First-principles data

tetragonal Mg1 N1 P1 Th1 (space group P4/nmm, No. 129) | hybrid DFT (HSE06) | calculated direct band gap 2.05 eV | calculated E_gap with SO coupling 1.78 eV | crystallographic density Dx 6.53 g/cm3 | energy relative to competing phases -30 meV atom⁻¹
monoclinic K2 La1 N1 O11 Th5 (space group Cm, No. 8) | hybrid DFT (HSE06) | formation energy per atom -3.3 eV per atom
orthorhombic Li7 N24 Ti16 (space group Pmmm, No. 47) | DFT (r2SCAN) | G-modulus 146 GPa | E 357 GPa
orthorhombic Os1 S36 W17 (space group Amm2, No. 38) | hybrid DFT (HSE06) | calculated band gap Eg 0.0 eV
GeIrSe (space group P21/c) | DFT (r2SCAN) | mean atomic volume 18 Å³/atom
KFe2Ni (space group Cmcm) | DFT (r2SCAN) | maximum atomic magnetic moment μ_max 2.94 μB | magnetization 0.00 T | abs(P(EF)) 0.00 % | FM stabilisation energy against the most favourable competing order -6.4 meV per magnetic atom
trigonal C3 Hf2 Hg2 Zr2 (space group P-3m1, No. 164) | DFT (r2SCAN) | formation energy per atom -0.8 eV per atom
hexagonal Ba2 Cl2 K1 P1 (space group P63/mmc, No. 194) | G0W0 from r2SCAN | calculated G0W0 band gap 2.62 eV